Computed values

r2SCAN+rVV10 run on amorphous InGaZnO4, reaction In-O + HBr → In-Br + H-O of one molecule with one In-O bond, at one 2.19 Å bond picked for a low transition state, with the attacked In bonded to 6 O, and the leaving O to 1 Zn and 3 In at angles of 93°, 98° and 128° to the bond, in the product (remark: a learned potential made the glass; other bonds change too; the molecule falls apart with no barrier; the attacked bond doesn't fully break) finished: partial charge of the attacked indium from Bader analysis = 1.94 e, Bader charge on the leaving O atom = -1.30 e, net Bader charge on the reacting molecule's Br = -0.60 e, Bader charge on the transferred H atom = 0.62 e